{"formula": "orthorhombic antipolar ZrO₂ (space group No. 61, Pbca) containing aluminum on 6.25% of its cation sites and charge-balancing oxygen vacancies on 1.56% of its O sites", "case": "clamped to the polar phase's (111) plane at 0% biaxial strain, in its own lowest orientation, one quasi-random Zr30Al2O63 cell", "xc": "DFT (LDA)", "remark": "not checked against measurements", "ΔE vs. polar Pca21 film [meV per formula unit]": 7.6}